Computed values

Formula; Theory; Remark; Base-10 logarithm of the per-site forward rate constant in s⁻¹ at 200 °C and unit coverages; Base-10 logarithm of the per-site forward rate constant in s⁻¹ at 300 °C and unit coverages; Base-10 logarithm of the per-site forward rate constant in s⁻¹ at 400 °C and unit coverages; Base-10 logarithm of the per-site reverse rate constant in s⁻¹ at 300 °C and unit coverages
MoF2* + H* → MoF* + HF* on Mo(111); harmonic transition-state theory on RPBE//rev-vdW-DF2; -; -4.1; -1.0; 1.2; 12.3
CH2CHCH2O* + O* → CH2CHCHO* + OH* on Ru(0001); harmonic transition-state theory on r²SCAN+rVV10//rev-vdW-DF2; the same calculation in rev-vdW-DF2 missed its lab check on barriers; -3.4; -0.4; 1.7; 1.0